compound & system & theory & remark & result \\
\hline
amorphous Ga2O3 & O atom (neighbours Ga at 1.83 Å (which has 4 O), Ga at 1.91 Å (5 O), Ga at 1.93 Å (6 O)), defect-free, quenched sample 2, 1 eV broadening, energy scale calibrated to ZnO's measured peak & LAK with a full core hole on r2SCAN geometries & such values missed their lab check; a learned potential made the glass & E$_{onset}$ (O K-edge, σ = 0.25 Mb) 533.03 eV; O K-edge absorption centroid position in the 528–548 eV window 538.81 eV; O K-edge XAS peak position (1st of 2 peaks) 534.9 eV; O K-edge absorption peak energy (2nd of 2 peaks) 541.8 eV \\
amorphous indium gallium zinc oxide with an atomic ratio of In:Ga:Zn = 1:1:4 & Zn atom (bonded to 4 O; 3.19 Å from the defect) at interstitial H (charge -1; as a hydroxyl; nearest metals Ga at 2.4 Å, Zn at 2.5 Å, Zn at 2.6 Å, Ga at 2.8 Å and Ga at 3.0 Å) & HSE06 on r2SCAN geometries & such values missed their lab check; a learned potential made the glass; it may ionize in a larger cell; metals trap two of the electrons, and in HSE06 such forms are almost never as stable as charge +1 & ⁶⁷Zn quadrupole coupling constant (C_Q) -17.6 MHz \\